First-principles data

| compound | case | functional | remark | shortest bond length Zr-N [Å] | longest bond length Zr-N [Å] | shortest bond length Zr-C [Å] | longest bond length Zr-C [Å] | bond length Zr-Ge (to the surface) [Å] | height above the adsorbate-free surface's top heavy atom [Å] |
|---|---|---|---|---|---|---|---|---|---|
| H-terminated Ge(100)-(2×1) (one H per dimer atom) | Zr atom (in C9H17N2Zr; bonded to 2 N and 5 C, and to Ge of the surface) of the adsorbed product of the step Ge-H* + ZrCp(NMe2)3 → Ge-Zr(C5H5)(NMe2)2* + HNMe2, coverage 0.78 per nm² | r²SCAN+rVV10 | the product may have lower forms | 2.01 | 2.04 | 2.49 | 2.57 | 2.86 | 2.9 |